First-principles data

r²SCAN, for the best-conducting or the mean polarisation run on CuHgS2 [I-42d] finished: lowest plasmon resonance energy (max-conductivity or avg. polarization) = 1.90 eV
PBE, for the best-conducting or the mean polarisation run on BaSrMg4 [P63mc], wavelength: 633, thickness: 10 finished: lowest plasmon resonance energy (max-conductivity or avg. polarization) = 8.76 eV